First-principles data

According to r2SCAN meta-GGA, triclinic hafnium zirconate (HfZrO4) (P-1, No. 2) has an effective mass of electrons of 1.70 m_0.
According to r²SCAN+rVV10, monoclinic C16H14CdN4O2Se2 (P21/c, No. 14) has an effective mass of electrons of 2.80 m_0.
According to r²SCAN+rVV10, C11H14N4O7 (P-1) has an effective mass of electrons of 17.00 m_0.
According to r2SCAN meta-GGA, orthorhombic FeGeOS (Pca21, No. 29) has an effective mass of electrons of 11.00 m_0.
According to r2SCAN meta-GGA, Ce3(BO3)S3 (P-1) has an effective mass of electrons of 1.10 m_0.
According to r2SCAN meta-GGA, tetragonal Li2BaS2 (I4/mmm, No. 139) has an effective mass of electrons of 0.60 m_0.
According to r2SCAN meta-GGA, Sr2BiMnS5 (Cmc21) has an effective mass of electrons of 2.10 m_0.
According to r²SCAN+U, rhombohedral TlBiMn2O6 (R3, No. 146) has an effective mass of electrons of 0.99 m_0.
According to r2SCAN meta-GGA, KRaBiO4 (I4mm) has an effective mass of electrons of 0.67 m_0.
At the r2SCAN meta-GGA level, K2Ga2As2O (C2/m) shows an effective mass of electrons of 0.29 m_0.
According to r²SCAN+rVV10, rhombohedral K4La3PuS8 (R-3m, No. 166) has an effective mass of electrons of 11.00 m_0.
According to r²SCAN+rVV10, Ba2ZnBiSb (Cmc21) has an effective mass of electrons of 0.16 m_0.
At the r²SCAN+rVV10 level, monoclinic RbPaOSe2 (P21/m, No. 11) shows an effective mass of electrons of 34.00 m_0.
At the r2SCAN meta-GGA level, rhombohedral Li2Ba2PuO6 (R-3m, No. 166) shows an effective mass of electrons of 40.00 m_0.
At the r²SCAN+rVV10 level, C7H7NO5 (P21/c) shows an effective mass of electrons of 3.60 m_0.
According to r²SCAN+rVV10, monoclinic Ca2ZnBiAs (P21/m, No. 11) has an effective mass of electrons of 0.65 m_0.
According to r²SCAN+U+rVV10, monoclinic In2TiCl5 (Cm, No. 8) has an effective mass of electrons of 6.90 m_0.
At the r²SCAN+rVV10 level, tetragonal BiIn2Te4 (I4/m, No. 87) shows an effective mass of electrons of 0.61 m_0.
At the r2SCAN meta-GGA level, LiCuPa2S5 (Cmc21) shows an effective mass of electrons of 1.20 m_0.
According to r2SCAN meta-GGA, cubic Ba2TbTaO6 (Fm-3m, No. 225) has an effective mass of electrons of 0.64 m_0.
According to r2SCAN meta-GGA, monoclinic Na3Pr(BO3)2 (P21/c, No. 14) has an effective mass of electrons of 0.56 m_0.
According to r2SCAN meta-GGA, hexagonal YNb3Se6 (P63/mcm, No. 193) has an effective mass of electrons of 0.51 m_0.
At the r²SCAN+rVV10 level, monoclinic C13H10NO2P (C2, No. 5) shows an effective mass of electrons of 8.80 m_0.
According to r²SCAN+rVV10, orthorhombic Na3TlCl4 (Pmmm, No. 47) has an effective mass of electrons of 0.63 m_0.